DFT results

| Formula | Symmetry | Case | experiment | Theory | Result |
|---|---|---|---|---|---|
| CsTl2BS3 | P21/m | - | - | r²SCAN+rVV10 | density 5.59 g/cm³; energy above competing phases -15 meV/atom; cohesive energy 3.79 eV/atom |
| NiAuIn<sub>2</sub> intermetallic | P-3m1 | - | - | r2SCAN meta-GGA | density 10.24 g/cm³; energy above competing phases 31 meV/atom; cohesive energy 3.44 eV/atom; states at Fermi level 0.40 per eV per atom |
| A-type dipraseodymium trioxide | P-3m1 | - | density 6.9 g/cm³ (hexagonal, 298 K) | r2SCAN meta-GGA | density 6.88 g/cm³; energy above competing phases -446 meV/atom |
| YAuBi | F-43m | - | - | r2SCAN meta-GGA | density 9.99 g/cm³; energy above competing phases 142 meV/atom; cohesive energy 3.97 eV/atom; states at Fermi level 0.65 per eV per atom |
| Y<sub>2</sub>OBr<sub>2</sub> | C2/m | - | - | r²SCAN+rVV10 | density 4.62 g/cm³; energy above competing phases 36 meV/atom; cohesive energy 5.40 eV/atom; states at Fermi level 0.16 per eV per atom |
| Mo<sub>5</sub>Ge<sub>3</sub> (molybdenum germanide) | I4/mcm | - | - | DFT (PBEsol) | density 9.79 g/cm³; energy above competing phases 41 meV/atom; states at Fermi level 0.56 per eV per atom |
| YPd<sub>3</sub>Ga<sub>2</sub> intermetallic | P6/mmm | - | - | r2SCAN meta-GGA | density 8.67 g/cm³; energy above competing phases 49 meV/atom; cohesive energy 4.49 eV/atom; states at Fermi level 0.53 per eV per atom |
| NbRh3Al2 | P-3m1 | - | - | r2SCAN meta-GGA | density 8.77 g/cm³; cohesive energy 5.82 eV/atom; states at Fermi level 0.90 per eV per atom |
| NaNb2O4(AsO4) | P21/c | - | - | r2SCAN meta-GGA | density 4.38 g/cm³; energy above competing phases -10 meV/atom; cohesive energy 5.69 eV/atom |
| scandium orthoarsenate (ScAsO<sub>4</sub>) | I4<sub>1</sub>/a | - | - | r²SCAN+rVV10 | density 4.97 g/cm³; cohesive energy 5.65 eV/atom |
| L21 Fe<sub>2</sub>MnAl | - | spin-restricted | - | r2SCAN meta-GGA | density 7.45 g/cm³; cohesive energy 3.73 eV/atom; states at Fermi level 1.658 per eV per atom |
| ScMoN<sub>2</sub> (scandium molybdenum nitride) | Pnma | - | - | r2SCAN meta-GGA | density 6.58 g/cm³; cohesive energy 6.17 eV/atom; states at Fermi level 0.061 per eV per atom |